compound & symmetry & case & theory & remark & result \\
\hline
amorphous In-Zn-O with In:Zn = 1:5 & - & 12 In atoms, defect-free, quenched sample 5 & HSE06 on r2SCAN geometries & such values missed their lab check, which had only other elements; a learned potential made the glass & mean absolute ¹¹⁵In quadrupolar coupling constant C_Q over all sites 222 MHz; mean absolute ¹¹⁵In quadrupolar coupling constant C_Q over the 3 sites coordinated by 5 O atoms 253 MHz; mean absolute ¹¹⁵In quadrupolar coupling constant C_Q over the 7 sites coordinated by 6 O atoms 195 MHz \\
VSi$_2$ & P6$_2$22, hexagonal & fluorine diffusing interstitially, in the fastest direction, along [001] & r2SCAN+rVV10 + harmonic transition-state theory on rescaled r2SCAN geometries and vibrations & not checked against measurements; most of the impurity would be trapped at vacancies, so a measured diffusivity would be lower; reaching this path from the most stable site may cost more & log₁₀ D (D in m²/s) at 100 °C -13.8; log₁₀ D (D in m²/s) at 400 °C -10.5; log₁₀ D (D in m²/s) at 800 °C -8.9; activation energy for diffusion from the Arrhenius slope at 400 °C 0.55 eV; log₁₀[D₀/(m² s⁻¹)] at 400 °C -6.3 \\
wurtzite-structure AlN containing 16.7 at.% magnesium and 16.7 at.% silicon relative to total cations & - & (0001) film at -1% biaxial strain, one quasi-random Al32Mg8Si8N48 cell, lowest unconstrained path found for polarization reversal in 48 formula units & HSE06 on r2SCAN+rVV10 geometries & not checked against measurements & polarisation switching barrier 86.1 meV per formula unit \\
4H-SiC(11$\bar{2}$0), originally bare, with an adsorbed HF density of 0.9 nm⁻² & - & 1.07 nm² cell & r2SCAN+rVV10 & from a provisional projection & baseline mean ICOHP per surviving Si–C back bond, prior to modification, surface Si that goes on to bond 1 added F -8.46 eV; average Si-C back-bond ICOHP after surface modification (unbroken bonds, surface Si with 1 added F) -7.41 eV \\
amorphous Ga-Zn-O with Ga:Zn = 2:1 & - & Ga atom (bonded to 4 O; 3.70 Å from the defect) at an O vacancy (charge +2; the missing O was bonded to 2 Ga and 2 Zn; nearest metals Ga at 2.1 Å, Ga at 2.3 Å, Zn at 2.4 Å, Zn at 2.7 Å and Ga at 3.6 Å) & HSE06 on r2SCAN geometries & such values missed their lab check; a learned potential made the glass & quadrupole interaction constant C_Q of the ⁷¹Ga nucleus -14.9 MHz \\
zinc blende GaAs & - & $\mathrm{Zn_{Ga}}$–$\mathrm{Si_{As}}$ complex, charge -1, spin 1/2, about C3v symmetry, nucleus: As with 1 Zn at 2.43 Å and 3 Ga at 2.43 to 2.44 Å, 4.02 Å from the atom with the most spin, mean of 3 alike & DD-PBE0 on HSE06 geometries & the isotropic part lacks core polarization & isotropic hyperfine coupling to arsenic-75 19.1 MHz; ⁷⁵As anisotropic hyperfine constant b (A∥ = a + 2b) 13.2 MHz \\
Cu at the Σ5 (310)[001] symmetric tilt grain boundary in bcc W & - & one solute atom per 0.79 nm² & RPBE & the same calculation in r2SCAN missed its lab check & segregation energy at the most stable site, relative to a substitutional site in bulk W (negative = favorable segregation) -0.65 eV \\
Ti substituting for Al at the coincidence interface of Al-terminated θ-CuAl2(001) with two sheets of graphene & - & one solute atom per 1.08 nm², matched at 3:20 surface cells, rotated by 15°, graphene strained by 3.5% and -0.4% & r2SCAN+rVV10 & not checked against measurements; an idealized interface, with no sites tried inside the graphene & fracture-surface segregation energy of a substitutional solute relative to bulk CuAl$_2$, solute on the CuAl$_2$ side (negative if bound) 0.08 eV \\
Ni substituting for Rh at the Σ5 (310)[001] symmetric tilt grain boundary in RhAl with the CsCl structure & - & substituting on the most compressed Rh site, one solute atom per 0.84 nm² & r2SCAN & not checked against measurements & energy of the segregated solute minus that of the solute on a substitutional site in bulk RhAl -0.13 eV \\
interstitial hydrogen close to the interface between HfO$_2$ and GaAs(110) & - & 1.7 Å into the amorphous HfO2 from interface 2, the lower (110) face of GaAs against HfO2, bonded to 1 O at charge +1, bonded to 1 Ga + 1 Hf at charge -1 & TASK & one site in one model; the H stays a proton, with its electrons on the stack's own atoms; its depth differs with its charge; the same calculation in HSE06 missed its lab check & U_eff (q = 0) -1.94 eV \\
O vacancy next to 2 substitutional N on 2 neighboring O sites, near the interface of amorphous HfO$_2$ on amorphous InGaZn$_4$O$_7$ & - & 0.2 Å into the amorphous HfO2 from interface 1 & HSE06 & one site in one model; involves a charge at which two N have bonded as N2 or its anion; the defect moves or rebonds away from this site; its depth differs with its charge; this method missed its lab check & one third of the trace of the 14N hyperfine tensor A, atom with the most spin, charge state +5 14.1 MHz \\
clean c-TaN(100) with a distorted structure & - & O atom (bonded to C and Ti, and to Ta of the surface; one of 4 alike) of intact adsorbed Ti(OiPr)4, coverage 0.65 per nm² & RPBE ΔSCF on r2SCAN+rVV10 geometries & its lab check passed, but had no case like this; the thin slab distorts; the surface is metastable, as it has a lower form; the slab is probably too thin, so it may be 0.4 eV off; the hole is probably overscreened in this small cell & E$_B$(O 1s) (E$_F$ = 0, calibrated to one experimental line) 532.09 eV \\